Calculations on trigonal Ga4In2PSb5 in P3m1, no. 156 (+2.4% biaxial strain in the (11-20) plane) with BEEF-vdW (remark: without LO-TO splitting) yield a highest optical phonon frequency at Γ of 299 cm^-1.
With DFT (r2SCAN), we obtain for Zn3Hg3Se5Te in P3m1 (remark: without LO-TO splitting) a highest optical phonon frequency at Γ of 225 cm^-1.
Calculations on Sn13C in I-4m2 with PET-OMat-S (machine-learned potential) (remark: without LO-TO splitting) yield a highest optical phonon frequency at Γ of 307 cm^-1.
With PET-OMat-S (machine-learned potential), we obtain for rhombohedral Sn2AsS in R-3m, no. 166 (-2.4% uniaxial strain along [11-20]) (remark: without LO-TO splitting) a highest optical phonon frequency at Γ of 158 cm^-1.
With PET-OMat-S (machine-learned potential), we obtain for cubic Cr3Rh in Pm-3m, no. 221 (remark: without LO-TO splitting) a highest optical phonon frequency at Γ of 305 cm^-1.
Calculations on rhombohedral rubidium hafnium chloride in R-3, no. 148 with DFT (r2SCAN) (remark: without LO-TO splitting) yield a highest optical phonon frequency at Γ of 334 cm^-1.
Calculations on orthorhombic YIn2GaN4 in Pmm2, no. 25 with hybrid DFT (HSE06) (remark: without LO-TO splitting) yield a highest optical phonon frequency at Γ of 653 cm^-1.
With DFT (r2SCAN), we obtain for monoclinic Y5ScN6 in C2/m, no. 12 (remark: without LO-TO splitting) a highest optical phonon frequency at Γ of 586 cm^-1.
With hybrid DFT (HSE06), we obtain for W2GaC in R3m (+1.2% biaxial strain in the (0001) plane) (remark: without LO-TO splitting) a highest optical phonon frequency at Γ of 670 cm^-1.
Calculations on tetragonal ZnInAlS4 in I-4, no. 82 with DFT (r2SCAN) (remark: without LO-TO splitting) yield a highest optical phonon frequency at Γ of 446 cm^-1.
Calculations on tetragonal Mg4IrCu in I422, no. 97 with HISS (remark: without LO-TO splitting) yield a highest optical phonon frequency at Γ of 301 cm^-1.
With hybrid DFT (HSE06), we obtain for tetragonal Pd4Cu in I4/mmm, no. 139 (remark: without LO-TO splitting) a highest optical phonon frequency at Γ of 220 cm^-1.
With hybrid DFT (HSE06), we obtain for Ba2SnPbO6 in C2/m (+2% uniaxial strain along [100], other dimensions held) (remark: without LO-TO splitting) a highest optical phonon frequency at Γ of 693 cm^-1.
Calculations on InScAu2Si2 in P-6m2 with PET-OMAD-S (machine-learned potential) (remark: without LO-TO splitting) yield a highest optical phonon frequency at Γ of 320 cm^-1.
Calculations on AlSiTe3 in C2/m (on the lattice of InSiTe3) with rVV10 (remark: without LO-TO splitting) yield a highest optical phonon frequency at Γ of 458 cm^-1.
With PET-MAD-S 1.6 (machine-learned potential), we obtain for cubic RhSn2 in Fm-3m, no. 225 (-1% biaxial strain in the (001) plane) (remark: without LO-TO splitting) a highest optical phonon frequency at Γ of 168 cm^-1.
Calculations on Ti3InN in Pm-3m with DFT (PBEsol) (remark: without LO-TO splitting) yield a highest optical phonon frequency at Γ of 603 cm^-1.
With DFT (r2SCAN), we obtain for rhombohedral ordered Ga0.4Al0.6P0.4Sb0.6 in R3m, no. 160 (at 1.5 GPa) (remark: without LO-TO splitting) a highest optical phonon frequency at Γ of 392 cm^-1.
With hybrid DFT (HSE06), we obtain for BaIr2Cd in R-3m (remark: without LO-TO splitting) a highest optical phonon frequency at Γ of 220 cm^-1.
With r²SCAN+rVV10, we obtain for rhombohedral ordered InAsS0.5Te2.5 in R3m, no. 160 (remark: without LO-TO splitting) a highest optical phonon frequency at Γ of 238 cm^-1.
With DFT (r2SCAN), we obtain for orthorhombic Ag2ZnIn in Cmmm, no. 65 (remark: without LO-TO splitting) a highest optical phonon frequency at Γ of 170 cm^-1.
Calculations on monoclinic Hg3STe2 in C2, no. 5 with MACE-MPA-0 (machine-learned potential) (remark: without LO-TO splitting) yield a highest optical phonon frequency at Γ of 312 cm^-1.
With PET-OMat-S (machine-learned potential), we obtain for tetragonal AuIn3As2Te2 in P-4m2, no. 115 (+6.75% shear strain between [110] and [001]) (remark: without LO-TO splitting) a highest optical phonon frequency at Γ of 199 cm^-1.
Calculations on In5P3As2 in I-4m2 with PET-OMat-S (machine-learned potential) (remark: without LO-TO splitting) yield a highest optical phonon frequency at Γ of 305 cm^-1.